Calculated properties

compound; symmetry; system; functional; result
Ti2Ir2Co2ZnGa; P-4m2; Al substituting for Zn, 1 in 4; DFT-r2SCAN; "lattice constant a 4.235 Å; lattice constant c 5.982 Å; mean distance from the doped site to its 8 nearest neighbours 2.572 Å; change in volume per atom 0.181 %"
BaSiTe3 (100); P-1, triclinic; 5.6 Å thick layer; DFT-r2SCAN; ionization potential 5.2 eV